Calculations on BaTi2F10 [C2/c, #15] (300 K) with r2SCAN meta-GGA yield a lattice thermal conductivity (a) of 1.4 W/(m K), a lattice thermal conductivity (b) of 0.85 W/(m K) and a lattice thermal conductivity (c) of 1.4 W/(m K).
With r2SCAN meta-GGA, we obtain for Al4GeS7 [Pmn2_1, #31] (300 K) a lattice thermal conductivity (a) of 0.57 W/(m K), a lattice thermal conductivity (b) of 0.67 W/(m K) and a lattice thermal conductivity (c) of 0.79 W/(m K).
Calculations on AgInTeSe [Cc, #9] (300 K) with r2SCAN+rVV10 yield a lattice thermal conductivity (a) of 0.99 W/(m K), a lattice thermal conductivity (b) of 0.84 W/(m K) and a lattice thermal conductivity (c) of 1.1 W/(m K).
Calculations on ordered ZnGe0.5Si0.5As2 [I-4, #82] (600 K) with r2SCAN meta-GGA yield a lattice thermal conductivity of 8.8 W/(m K), an isotopically pure lattice thermal conductivity of 8.9 W/(m K), a lattice thermal conductivity in 100 nm grains of 4.4 W/(m K), a lattice thermal diffusivity of 4.8 mm²/s, an isochoric heat capacity of 1.84 MJ/(m³ K) and a heat capacity weighted anharmonic linewidth percent of frequency of 1.4.
Calculations on Ba2BiInSe5 [Cmc2_1, #36] (300 K) with r2SCAN+rVV10 yield a lattice thermal conductivity of 1.2 W/(m K), an isotopically pure lattice thermal conductivity of 1.3 W/(m K), a lattice thermal conductivity in 100 nm grains of 0.97 W/(m K), a lattice thermal diffusivity of 0.93 mm²/s, an isochoric heat capacity of 1.33 MJ/(m³ K) and a heat capacity weighted anharmonic linewidth percent of frequency of 2.2.
With r2SCAN meta-GGA, we obtain for Lu6RuO12 [R-3, #148] (600 K) (remark: metallic, and in good metals electrons carry most of the heat; the lattice part leaves out scattering by electrons, so may be too high) a lattice thermal conductivity of 1.7 W/(m K), an isotopically pure lattice thermal conductivity of 1.7 W/(m K), a lattice thermal conductivity in 100 nm grains of 1.4 W/(m K), a lattice thermal diffusivity of 0.54 mm²/s, an isochoric heat capacity of 3.09 MJ/(m³ K) and a heat capacity weighted anharmonic linewidth percent of frequency of 5.8.
With r2SCAN meta-GGA, we obtain for Na2ZnSiO4 [Pc] (at 300 K) a lattice thermal conductivity of 5.3 W/(m K), an isotopically pure lattice thermal conductivity of 5.3 W/(m K), a lattice thermal conductivity in 100 nm grains of 3.3 W/(m K), a lattice thermal diffusivity of 2.1 mm²/s, an isochoric heat capacity of 2.47 MJ/(m³ K) and a heat capacity weighted anharmonic linewidth percent of frequency of 2.6.
Calculations on PdSe2 [P2_1/c, #14] (600 K) with r2SCAN+rVV10 yield a lattice thermal conductivity of 4.9 W/(m K), an isotopically pure lattice thermal conductivity of 5.0 W/(m K), a lattice thermal conductivity in 100 nm grains of 3.5 W/(m K), a lattice thermal diffusivity of 2.6 mm²/s, an isochoric heat capacity of 1.86 MJ/(m³ K) and a heat capacity weighted anharmonic linewidth percent of frequency of 2.0.
With r2SCAN+rVV10, we obtain for ordered GeTe0.5Se0.5 [R3m, #160] (600 K) a lattice thermal conductivity (a) of 1.9 W/(m K), a lattice thermal conductivity (b) of 1.9 W/(m K) and a lattice thermal conductivity (c) of 0.36 W/(m K).
With r2SCAN meta-GGA, we obtain for KGa3 [I-4m2, #119] (300 K) a lattice thermal conductivity (a) of 1.3 W/(m K), a lattice thermal conductivity (b) of 1.3 W/(m K) and a lattice thermal conductivity (c) of 1.4 W/(m K).
Calculations on ordered Cd0.2Zn0.8Te0.8Se0.2 [Imm2, #44] (300 K) with r2SCAN+rVV10 yield a lattice thermal conductivity of 7.6 W/(m K), an isotopically pure lattice thermal conductivity of 7.7 W/(m K), a lattice thermal conductivity in 100 nm grains of 3.3 W/(m K), a lattice thermal diffusivity of 5.3 mm²/s, an isochoric heat capacity of 1.42 MJ/(m³ K) and a heat capacity weighted anharmonic linewidth percent of frequency of 1.3.
With r2SCAN meta-GGA, we obtain for Ca2PtGaO6 [P2_1/c, #14] (300 K) (remark: metallic, and in good metals electrons carry most of the heat; the lattice part leaves out scattering by electrons, so may be too high) a lattice thermal conductivity of 6.4 W/(m K), an isotopically pure lattice thermal conductivity of 6.4 W/(m K), a lattice thermal conductivity in 100 nm grains of 4.4 W/(m K), a lattice thermal diffusivity of 2.2 mm²/s, an isochoric heat capacity of 2.92 MJ/(m³ K) and a heat capacity weighted anharmonic linewidth percent of frequency of 1.9.